DFT results

r2SCAN predicts that the (001) surface of Hf2Sb (I4/mmm) (14.2 Å film) has an E_vac − EF of 4.14 eV. r2SCAN predicts that the (001) surface plane of vanadium fluoride VF3 (Pnma) (film thickness 7.8 Å) has an E_vac − EF of 6.47 eV. r²SCAN+rVV10+SOC predicts that the (110) surface plane of intermetallic La2InGa (P4/mmm) (film thickness 10.7 Å) has an E_vac − EF of 2.95 eV. r²SCAN+D3(BJ) predicts that a freestanding sheet of Pd2PtTe3Se3 (R3) (2-layer slab) (remark: doubtful) has an E_vac − EF of 4.47 eV. r²SCAN+rVV10 gives the (100) surface plane of intermetallic MgNi6In5 (C2/m) (film thickness 19.6 Å) an E_vac − EF of 4.66 eV. r2SCAN gives the (001) surface plane of lanthanum iron silicide LaFeSi2 (Cmcm) (film thickness 8.0 Å) (remark: doubtful) an E_vac − EF of 3.55 eV. HSE06 gives the (100) surface plane of intermetallic Au2Ag3Cu2 (Cmmm) (film thickness 10.2 Å) an E_vac − EF of 4.30 eV. r2SCAN predicts that the (100) surface plane of intermetallic TaIr5 (Cmmm) (film thickness 5.8 Å) has an E_vac − EF of 5.10 eV. WC predicts that the (110) surface plane of intermetallic Sc2HfGa (P4/mmm) (film thickness 9.0 Å) has an E_vac − EF of 3.70 eV. r²SCAN+D3(BJ)-ATM gives the (11-20) surface plane of intermetallic Rh2Sn3 (P63/mmc) (film thickness 8.3 Å) an E_vac − EF of 4.52 eV. PBEsol predicts that the (010) surface of FeF2 (Pbcn) (11.5 Å film) (remark: not the ground state) has an E_vac − EF of 4.86 eV. PBEsol predicts that the (110) surface plane of intermetallic MgZr2Mo (P4/mmm) (film thickness 4.8 Å) has an E_vac − EF of 3.96 eV. LDA predicts that the (110) surface plane of W2VGeSi5 (I4mm) (film thickness 6.8 Å) has an E_vac − EF of 4.40 eV. LDA gives the (001) surface plane of TcRb2Br2I4 (C2/m) (film thickness 12.6 Å) (remark: doubtful: a label or description may not fit the structure that was computed) an E_vac − EF of 5.08 eV. vdW-DF3-opt2 predicts that the (10-10) surface of YAgAl (P-62m) (6.2 Å film) has an E_vac − EF of 3.34 eV. r²SCAN+rVV10 gives the (110) surface plane of intermetallic TiNbV (P4/nmm) (film thickness 4.5 Å) an E_vac − EF of 4.50 eV. PBEsol predicts that the (110) surface plane of intermetallic TiTaWRu (P4mm) (film thickness 4.4 Å) has an E_vac − EF of 4.59 eV. r2SCAN gives the (010) surface of Sc2AgGa2 (C2/m) (6.3 Å film) an E_vac − EF of 4.06 eV. optB88-vdW predicts that the (001) surface of RuAsTe (P21/c) (14.7 Å film) has an E_vac − EF of 4.77 eV. optB86b-vdW predicts that the (11-20) surface of BaLaTe2 (R-3m) (11.6 Å film) has an E_vac − EF of 2.71 eV. r2SCAN predicts that a (110)-cut slab of intermetallic MgNbCo2 (≈9 Å thick, Co → Ni substitution at the outermost Co sites) (remark: doubtful) has an E_vac − EF of 4.22 eV. PBEsol predicts that a (100)-cut slab of intermetallic YZnGa3 (~8 Å thick) has an E_vac − EF of 4.24 eV. BLYP gives the (10-10) surface plane of calcium lanthanum telluride CaLa2Te3 (P-3m1) (film thickness 15.5 Å) an E_vac − EF of 3.08 eV. LDA gives the (10-10) surface of CrGe (P6/mmm) (10.0 Å film) an E_vac − EF of 4.73 eV.